Computed values

RhSn2 [I4/mcm], -1% biaxial strain in the (001) plane by r2SCAN => lattice constant a 6.372 Å, lattice constant c 5.778 Å, density 9.636 g/cm³, mean distance to the nearest neighbour 2.790 Å, shortest distance from Rh to its first shell of neighbours 2.790 Å, longest distance from Rh to its first shell of neighbours 2.889 Å [experimental value: unstrained RhSn2 (CoGe2 type): density 9.39 g/cm³ (low-temperature form); unstrained RhSn2 (high-temperature form, CuAl2 type (C16), I4/mcm): a = 6.412, c = 5.655 Å (X-ray diffraction)]
CoCN₂ [P6₃/mmc, #194] by r2SCAN => lattice constant a 2.989 Å, lattice constant c 9.144 Å, density 4.646 g/cm³, mean distance to the nearest neighbour 1.430 Å